{"formula": "wurtzite GaN", "sg": "P63mc", "case": "interstitial Cu, charge +1, atom: Ga with 4 N at 1.90 to 2.05 Å and 1 Cu at 2.37 Å, 2.4 Å from the defect", "xc": "r2SCAN ΔSCF", "remark": "such values missed their lab check, which had only other elements", "Ga 2p core-level shift relative to the perfect crystal [eV]": 0.66, "initial-state contribution to the Ga 2p core-level shift relative to the perfect crystal [eV]": 0.74, "screening contribution to the Ga 2p binding-energy shift with respect to the pristine crystal [eV]": -0.08}
{"formula": "otherwise H-covered Si(110)", "case": "reaction GeH3* + H* → GeH2* + H2(g) (elimination from an adsorbed fragment; the group's H leaves with the other site's H) at two bonded surface atoms (Ge-GeH3 and Ge-H), 1.25 nm² cell", "xc": "transition-state theory on r2SCAN+rVV10", "remark": "not checked against measurements; may be too high, as the path was followed without spin", "log10 of the rate constant in s⁻¹ at 400 °C": -1.5, "log10 of the rate constant in s⁻¹ at 600 °C": 1.8, "log10 of the rate constant in s⁻¹ at 800 °C": 4.0, "log10 of the rate constant in s⁻¹ at 1000 °C": 5.4}
{"formula": "reaction Mo(PF3)6* → Mo(PF3)5* + PF3* on Si-terminated tetragonal MoSi2(112) precovered with 15.7 Si per nm²", "case": "slab area 1.65 × 10⁻¹⁴ cm² per cell", "xc": "RPBE//rev-vdW-DF2", "remark": "the surface itself rearranges; the layer rearranges into a lower form than its reference; the search may have missed a lower arrangement of the layer; the layer is metastable", "forward barrier Ea,fwd, referenced to the adsorbed reactant [eV]": 1.48, "reverse Ea relative to isolated adsorbed products [eV]": 1.14, "apparent activation barrier, referenced to the gas-phase reactant [eV]": 1.24}
{"formula": "4H-SiC substrate with its polar faces covered by nitrided SiO2", "case": "interstitial H (charge +1; 4.5 Å into the 4H-SiC from the interface at the Si face (0001) of 4H-SiC; nearest its centre are H at 0.0 Å, C at 1.1 Å and Si at 1.8 Å) in a stack", "xc": "PBEsol on HSE06 geometries", "remark": "atoms' shifts narrowly missed their lab check; one small model of the interface", "defect-induced initial-state C 1s CLS of a single atom at 1.1 Å from the centre of the defect [eV]": 1.48, "defect-induced initial-state Si 2p CLS of a single atom at 1.8 Å from the centre of the defect [eV]": 1.08, "defect-induced initial-state Si 2p CLS of a single atom at 1.9 Å from the centre of the defect [eV]": 0.77, "defect-induced initial-state C 1s CLS of a single atom at 2.2 Å from the centre of the defect [eV]": 0.64, "defect-induced initial-state C 1s CLS of a single atom at 2.3 Å from the centre of the defect [eV]": 0.54, "defect-induced initial-state Si 2p CLS of a single atom at 2.4 Å from the centre of the defect [eV]": 0.47}
{"formula": "O vacancy in the interfacial region between Al2O3 and the As-terminated In0.5Ga0.5As(001) substrate", "case": "3.6 Å into the amorphous Al2O3 from interface 1, the upper As-terminated (001) face of In0.5Ga0.5As against Al2O3, at a site bonded to 3 Al", "xc": "TASK", "remark": "one site in one model; shallow levels aren't counted", "equilibrium defect charge state across the full band gap of In0.5Ga0.5As [e]": 0.00}
{"formula": "amorphous Al2O3 surface with OH at an areal density of 7.2 nm⁻²", "case": "Cl atom (in CH3Cl2Si; bonded to Si; one of 2 alike) of reacted SiMeCl3 (split into CH3Cl2Si (on O) and Cl (with no bond to the surface)), 0.90 nm⁻² coverage", "xc": "PBEsol ΔSCF on r2SCAN+rVV10 geometries", "remark": "not checked against measurements; one small patch, and a learned potential made the glass; the surface is metastable, as it has a lower form; other products may be lower", "core-level Cl 2p3/2 binding-energy shift (relative to Cl bonded to Si in gaseous SiMeCl3) [eV]": -1.27}
{"formula": "gas-phase reaction MgEt2 + H2O → MgEt(OH) + C2H6", "xc": "transition-state theory on PBE0-D3(BJ)", "remark": "not checked against measurements; the reactants first form a complex; the barrier from the reactants' complex may be much higher; at the collision or kT/h limit", "log10 of the pseudo-first-order rate constant in s⁻¹ at 100 Pa of co-reactant and 200 °C": 7.0}
{"formula": "Hf0.5Zr0.5O2 (polar orthorhombic Pca2₁) doped with Y on 6.25% of the cation sublattice and charge-balanced by vacancies on 1.56% of O sites", "case": "Hf15Zr15Y2O63 SQS (one configuration), (001) film strained biaxially by +1%, collective polarization reversal with role reversal of polar and spacer layers", "xc": "r2SCAN", "remark": "not checked against measurements", "activation barrier for ferroelectric switching [meV per formula unit]": 25.5, "energy of the switched state referenced to the as-built state, dopants staying on the same sites [meV per formula unit]": 12.3, "c-axis spontaneous polarization, half the polarization change on switching [μC/cm²]": 42.9}
{"formula": "YAgSb2", "sg": "#129", "case": "after r2SCAN structural relaxation", "xc": "r2SCAN + spin-orbit coupling + Boltzmann transport with a constant mean free path", "remark": "not checked against measurements", "transverse ordinary magnetoresistance Δρ/ρ0 (three-axis mean, B × mean free path = 100 T·nm) [%]": 3.8, "transverse ordinary magnetoresistance Δρ/ρ0 (three-axis mean, B × mean free path = 1000 T·nm) [%]": 93, "three-axis-averaged longitudinal orbital magnetoresistance at Bλ = 100 T·nm [%]": 2.5, "three-axis-averaged longitudinal orbital magnetoresistance at Bλ = 1000 T·nm [%]": 33}
{"formula": "free-standing HfO2 slab (parent phase: monoclinic P21/c, orientation: (100), cation layers: 6)", "case": "1 NH3 adsorbed on each surface per 27 Å² cell", "xc": "r2SCAN+rVV10", "remark": "not checked against measurements; sensitive to the arrangement of H", "magnitude of the vacuum-level offset between the two faces [eV]": 0.00, "Δ(E_vac − E_VBM) relative to the bare film (bulk VBM, mean of the two faces) [eV]": -2.09}
{"formula": "interstitial Co inside the layer in free-standing monolayer 2H-WSe2", "xc": "HSE06", "remark": "the same atoms are lower as another defect; a hybrid suits the metal reservoir poorly; not checked against measurements", "neutral defect formation energy (hcp cobalt reference) [eV]": 3.27}
{"formula": "Si–Si bond hydrolysis by liquid water at the (100)-like SiH2-Si edge site of the H-terminated Si10 cage cluster", "case": "direct mechanism in pure water, no adduct, 3 extra explicit H2O", "xc": "PBE0-D3(BJ)/SMD//B3LYP-D4", "remark": "this method missed its lab check; the change with temperature is unreliable; rough, as its top isn't a saddle", "log10 of the reaction rate per bond in 1/s from the Eyring equation for pure water at 80 °C": -7.2, "log10 of the reaction rate per bond in 1/s from the Eyring equation for pure water at 160 °C": -5.1}
{"formula": "the reaction MoF5(g) + 5 SiH(CH3)3(g) → Mo(s) + 5 SiF(CH3)3(g) + 5/2 H2(g)", "xc": "CCSD(T) with measured sublimation enthalpies", "ΔH_rxn(298 K) [eV]": -8.36}
{"formula": "polar orthorhombic ZrO2 (No. 29) with Y on 12.5% of cation sites, filling adjacent cation planes perpendicular to the b axis one after another, and compensating vacancies on 3.12% of O sites", "case": "fully relaxed Zr28Y4O62 supercell", "xc": "r2SCAN", "remark": "the polar phase is strongly distorted", "unit-cell dimension a [angstrom]": 5.268, "b-axis lattice parameter [angstrom]": 5.134, "unit-cell parameter c [angstrom]": 5.137}
{"formula": "the reaction TiBr4* + Si* → TiBr3* + SiBr* on Si-terminated C54-TiSi2(111)", "xc": "harmonic transition-state theory on RPBE//rev-vdW-DF2", "remark": "the barrier may be too low, as DFT didn't follow the whole path", "log10 of the reverse reaction rate per site in s⁻¹ at unit coverages and 300 °C": 8.2}
{"formula": "gaseous SiCl2(NCO)⁺", "case": "singlet, cation of: dichloro(isocyanato)silicon", "xc": "ωB97X-D3(BJ)", "ZPVE [eV]": 0.505, "highest harmonic vibrational frequency [cm^-1]": 2443}
{"formula": "gaseous Mo(OH)3⁻", "case": "anion of: trihydroxomolybdenum", "xc": "ωB97M-V//ωB97X-D3(BJ)", "2S+1 (ground state)": 3}
{"formula": "nickel monosilicide", "sg": "#62", "case": "[010](101) slip, 1.36 Å gap between the atomic planes sheared past each other, unit cell with b < a < c", "xc": "r2SCAN", "magnitude of the slip vector [angstrom]": 3.345}
{"formula": "Fe", "sg": "Im-3m", "case": "cleavage through a sheet of Sb on Fe sites in the (110) plane, 4.55 Sb per nm² or 1 per 4 primitive cells of the plane, neutral cell, cut between atomic planes 1.97 Å apart, with Sb on the relaxed surface after cleaving", "xc": "PBEsol", "work function φ (of the face with Sb) [eV]": 4.41}
{"formula": "SiH(CH3)3 adsorbed on Ir(111) with a precoverage of 7.8 CH3 nm⁻²", "case": "slab area 1.03 × 10⁻¹⁴ cm² per cell", "xc": "RPBE//rev-vdW-DF2", "remark": "the same calculation in rev-vdW-DF2 missed its lab check on clean surfaces", "E_ads (negative if bound) [eV]": 0.17}
{"formula": "trinickel silicide", "sg": "#221", "case": "N at a vacancy trap on the Si sublattice, N adjacent to 1 Si and 4 Ni", "xc": "r2SCAN", "remark": "not checked against measurements", "Eb of interstitial N to the vacancy (no ZPE, Eb > 0 for attraction) [eV]": 1.14, "interstitial N–vacancy binding energy including zero-point energy (positive = attractive) [eV]": 1.16}
{"formula": "gas-phase elimination of an atomic fluorine anion from InOF⁻ to leave InO", "xc": "ωB97M-V//ωB97X-D3(BJ)", "remark": "not checked against measurements", "dissociation energy at 0 K [eV]": 2.60}
{"formula": "a-SiO2 slab with 4.1 surface OH per nm²", "case": "reaction O-H* + APTES → O-Si(OEt)2(C3H8N)* + EtOH (APTES = (3-aminopropyl)triethoxysilane), 1.45 nm² of surface per supercell", "xc": "rev-vdW-DF2//r2SCAN+rVV10", "remark": "not checked against measurements; one patch of a glass that a learned potential made; the slab has a lower form", "ΔE_rxn (separated reactants → adsorbed products) [eV]": -1.16, "overall reaction energy, separated reactants to separated products [eV]": -0.89, "annealed-surface reaction energy, separated reactants to separated products [eV]": -1.05, "gaseous product desorption energy [eV]": 0.27}
{"formula": "the aqueous reaction NH3 + Si(OH)3(OSi(OH)3) → Si(OH)3(NH2) + Si(OH)4", "case": "undissociated molecules at 1 mol/L in pure water, no explicit solvent", "xc": "ωB97M-V/C-PCM//B3LYP-D4", "remark": "checked against only a few measurements", "Gibbs free energy change for the reaction at 25 °C [kJ mol⁻¹]": 51.0}
{"formula": "Si4O5N2/Si(001)", "case": "O atom (bonded to 2 Si at 1.62 to 1.64 Å with an angle of 131°; 0.2 Å from the defect's centre; 3.2 Å into the amorphous Si4O5N2 from the interface) at an N vacancy (charge -1; 3.0 Å into the amorphous Si4O5N2 from the interface) in a stack", "xc": "r2SCAN ΔSCF on HSE06 geometries", "remark": "atoms' shifts narrowly missed their lab check; one small model of the interface; atoms move off their sites", "change in the same atom's O 1s binding energy on introducing the defect [eV]": 0.00}
{"formula": "bare Ru(0001) versus amorphous InGaZnO4 with 6.9 OH per nm²", "case": "initial uptake of bis(ethylcyclopentadienyl)ruthenium after the inhibitor (dimethylamino)trimethylsilane (100 Pa; a layer with a one-molecule gap in each cell wherever it stays), precursor at 10 Pa", "xc": "transition-state theory on optB88-vdW//r2SCAN+rVV10 (no better than guessing on published processes)", "remark": "r2SCAN+rVV10 missed its lab check on sticking probabilities; first steps on ideal surfaces, not a film's selectivity; one patch of a glass that a learned potential made; the slab has a lower form; this approach missed its lab check on selectivity; uptake on InGaZnO4 may be too low; uptake on Ru(0001) may be too high", "orders of magnitude by which uptake on Ru(0001) is faster than on InGaZnO4 at 150 °C": 42.4, "orders of magnitude by which uptake on Ru(0001) is faster than on InGaZnO4 at 250 °C": 35.4, "orders of magnitude by which uptake on Ru(0001) is faster than on InGaZnO4 at 350 °C": 30.6}
{"formula": "cleavage of the Zn–O bond of the Zn(OH)(H2O)2–OGa(OH)2(H2O) cluster by HCl in aqueous solution (model of In, Ga, Zn or Sn oxide, e.g. IGZO or ITO)", "case": "extra explicit H2O: 3, etchant: 1 mol/L, preassociated, pathway: metal binds incoming ligand first", "xc": "LC-ωPBE-D3(BJ)/SMD//B3LYP-D4", "remark": "this method missed its lab check; includes the metal's uptake of water; the metal may hold too few waters; forms with a further bridge, which can be much lower, were left out", "ΔG of the reactant complex vs. separated reactants (25 °C) [kJ mol⁻¹]": -59.2, "Gibbs free energy change at 25 °C from the separated reactants to transition state 1 (Zn-Cl bond-forming step) [kJ mol⁻¹]": -45.6, "G_rel of the intermediate after coordination of a new non-water ligand to the metal and before bond cleavage (25 °C, reference: separated reactants) [kJ mol⁻¹]": -79.5, "ΔG of TS2 vs. separated reactants (Zn–O cleavage, 25 °C) [kJ mol⁻¹]": -51.6, "free energy of the product complex with respect to the isolated reactants at 25 °C [kJ mol⁻¹]": -71.2}
{"formula": "gaseous InEt2(hmds)", "case": "hmds: bis(trimethylsilyl)amido", "xc": "PBE0-D3(BJ)", "central-atom-to-ligand In-C distance [angstrom]": 2.160, "central-atom-to-ligand In-N distance [angstrom]": 2.107, "intrinsic atomic orbital partial charge on the central indium [e]": 1.00, "net Bader charge on the In center [e]": 1.34}
{"formula": "InGaZnO4:Zr (R3m, 25% substitution on the Ga site, [Zr] = 3.1×10²¹ cm⁻³)", "case": "gallium and zinc occupying different crystal layers, neutral dopant superlattice, r2SCAN cell parameters of the undoped host, SOC excluded", "xc": "TASK on r2SCAN geometries", "remark": "not checked against measurements", "change in VBM energy due to doping, with the host atom cores as reference [eV]": -0.163, "unfolded spectral weight of the valence band maximum [%]": 94, "projection of the VBM state onto Zr [%]": 0.6, "energy shift of the bottom of the conduction band on doping, with the cores of the host atoms lined up [eV]": -0.024, "spectral weight retained by the conduction band edge [%]": 91, "proportion of the CBM wavefunction residing on Zr [%]": 1.6}
{"formula": "gas-phase reaction [ZnH(OtBu)]2 → 2 ZnH(OtBu)", "xc": "a collision-limit estimate on ωB97M(2)//PBE0-D3(BJ)", "remark": "not checked against measurements", "log10 of the upper-bound first-order rate constant (s⁻¹) in the high-pressure limit at 200 °C": 0.3, "log10 of the upper-bound first-order rate constant (s⁻¹) in the high-pressure limit at 300 °C": 3.6, "log10 of the upper-bound first-order rate constant (s⁻¹) in the high-pressure limit at 400 °C": 5.9}
{"formula": "β-Si3N4(0001) with 6.0 NH2 and 6.0 NH per nm²", "case": "reaction N-H* + Zr(NMe2)4 → N-Zr(NMe2)3* + HNMe2 (first ligand exchange), 1.50 nm² cell", "xc": "transition-state theory on rev-vdW-DF2//r2SCAN+rVV10", "remark": "r2SCAN+rVV10 missed its lab check on barriers", "log₁₀ of the first-order rate constant for reaction from the adsorbed state, in s⁻¹, at 100 °C": 4.1, "log₁₀ of the first-order rate constant for reaction from the adsorbed state, in s⁻¹, at 200 °C": 5.9, "log₁₀ of the first-order rate constant for reaction from the adsorbed state, in s⁻¹, at 300 °C": 7.1, "log₁₀ of the first-order rate constant for reaction from the adsorbed state, in s⁻¹, at 400 °C": 7.9}
{"formula": "polar orthorhombic (Pca21) HfO2 with Sr on 3.12% of the cation sites and compensating vacancies on 1.56% of the O sites", "case": "(111) film at -2% biaxial strain, one quasi-random Hf31SrO63 cell, lowest unconstrained path found for polarization reversal in 32 formula units", "xc": "r2SCAN", "remark": "not checked against measurements", "activation barrier for ferroelectric switching [meV per formula unit]": 28.6}